{"compound": "KYO₂ (potassium yttrium oxide)", "space_group": "R3̄m", "method": "DFT (r2SCAN)", "ρ [g/cm3]": 4.15, "formation energy with respect to competing phases [meV atom⁻¹]": -141, "E_coh per atom [eV per atom]": 5.68}
{"compound": "Ag2BaSe2", "space_group": "P-3m1", "method": "r2SCAN+rVV10", "calculated Kane parameter Ep for the transition across the lowest direct bandgap [eV]": 3.92, "calculated absorption onset offset E_onset − Eg [eV]": 0.10}